HSE06@PBE gives SnCs<sub>4</sub>O<sub>4</sub> (C2/c) a calculated smallest direct gap of 3.891 eV. MACE-MPA-0 (machine-learned potential) predicts that ZrHfGe<sub>2</sub>O<sub>8</sub> (P-4m2) has a shear modulus (Hill average) of 57.95 GPa, a Young's modulus (Hill average) of 155.8 GPa, an elastic constant C11 of 267.0 GPa, an elastic constant C12 of 99.84 GPa, an elastic constant C13 of 130.2 GPa and an elastic constant C33 of 244.7 GPa. GGA-PBEsol predicts that WPb2 (P6222) has a volume of 22.1 Å³/atom. HSE gives a two-dimensional crystal of SbVC<sub>2</sub> a calculated smallest direct gap of 1.911 eV. GGA-PBE predicts that GaFeNi<sub>3</sub>Ge<sub>3</sub> (Pmc2<sub>1</sub>) has a volume of 13.7 Å³/atom. GGA-PBEsol gives GaIn<sub>2</sub>ScO<sub>6</sub> (R3) (+0.75% biaxial strain in the (0001) plane) a strain normal to the (0001) plane of -0.735 %. GGA-PBE gives PbZn2N2 (P-3m1) an elastic constant C44 of 44.50 GPa, a Poisson's ratio (Hill average) of 0.303, a longitudinal speed of sound in a polycrystal of 4.542 km/s, a transverse speed of sound in a polycrystal of 2.414 km/s and an elastic Debye temperature of 330.8 K. GGA-PBE predicts that NbRuPb<sub>2</sub>O<sub>6</sub> (P4/mbm) has a density of states within about 0.4 eV of the Fermi level of 0.315 states/eV per atom, a spin polarisation near the Fermi level of -45.94 %, a largest spin moment on one atom of 0.757 μB and an energy relative to the I4/m order of 7.434 meV/atom. r²SCAN gives GST-124 (GeSb<sub>2</sub>Te<sub>4</sub>) (I-4m2) (at 1 GPa) a lattice constant a of 6.040 Å, a lattice constant c of 11.94 Å, a density of 6.303 g/cm³, a mean distance to the nearest neighbour of 2.984 Å, a shortest distance from Te to its first shell of neighbours of 2.935 Å and a longest distance from Te to its first shell of neighbours of 3.042 Å. As measured, GeSb2Te4 (stable, layered, R-3m) at ambient pressure has a density of 6.467 g/cm³ (calculated from lattice parameters). PW91 gives Ni<sub>2</sub>CoFe<sub>2</sub> (I4mm) a density of states within about 0.2 eV of the Fermi level of 0.943 states/eV per atom, a spin polarisation near the Fermi level of -48.90 % and a largest spin moment on one atom of 2.426 μB. PET-OMAD-S (machine-learned potential) gives SnInCu<sub>6</sub> (P4/mmm) (+1% biaxial strain in the (001) plane) a volume of 13.8 Å³/atom. HSE03 gives FeRuBi<sub>2</sub>O<sub>6</sub> (C2/m) a net magnetic moment of 0.60 μB/atom.